Computed values

cleavage of CH4* into CH3* and H* on Mo(110) with 7.1 CH3 per nm² preadsorbed (surface cell area 1.12 nm²) was studied in harmonic transition-state theory on r2SCAN+rVV10//rev-vdW-DF2 (remark: the same calculation in rev-vdW-DF2 missed its lab check on clean surfaces' barriers; the layer rearranges into a higher form than its reference, and a lower one may exist), where its log10 of the forward rate constant in s⁻¹ at 200 °C equals -1.0, its log10 of the forward rate constant in s⁻¹ at 300 °C equals 0.9, its log10 of the forward rate constant in s⁻¹ at 400 °C equals 2.2, its log10 kb (s⁻¹ per site, unit coverages) at 300 °C equals 3.3 and its log10(reaction probability per collision from the gas) at 300 °C, site blocking by the layer ignored equals -10.6.